{"compound": "strontium palladium iridium oxide Sr2PdIrO6", "space_group": "C2/m", "method": "r²SCAN and HSE06", "static dielectric constant κ": 16.2}
{"compound": "MgSiO3 ilmenite", "system": "at 300 K", "method": "r2SCAN", "cubic-to-harmonic force ratio in percent at classical thermal displacements": 10, "Γ_4ph as a percentage of Γ_total for heat-carrying phonons": 3, "100 × κC/(κP + κC)": 2}
{"compound": "NaErCl4", "space_group": "P2/c", "method": "r²SCAN+rVV10", "cV(298 K) [kJ/(kg K)]": 0.427}
{"compound": "Rb2Si4O9", "space_group": "P63/m", "system": "at 300 K", "method": "r2SCAN", "a-axis lattice thermal conductivity [W m⁻¹ K⁻¹]": 4.2, "b-direction phonon thermal conductivity kph [W m⁻¹ K⁻¹]": 4.2, "lattice thermal conductivity κl in the c direction [W m⁻¹ K⁻¹]": 7.3}
{"compound": "lanthanum yttrium vanadium oxide LaYV2O8", "space_group": "I-4m2", "method": "r2SCAN", "powder d_eff [pm/V]": 0.49, "largest second-harmonic generation d coefficient for all-parallel polarisations [pm/V]": 0.67, "Miller's delta [pm/V]": 0.019}
{"compound": "Ti3MgLa2Ba2O12", "space_group": "R-3m", "method": "r2SCAN", "remark": "has imaginary modes; without LO-TO splitting", "highest Γ-point phonon frequency [cm⁻¹]": 796}
{"compound": "BiSbF8", "space_group": "P21/m", "method": "r²SCAN+rVV10", "cell volume per atom [Å^3/atom]": 14.3}
{"compound": "indium fluoride InF3", "space_group": "R-3c", "method": "r2SCAN", "highest LO frequency of the IR-active modes [cm⁻¹]": 603}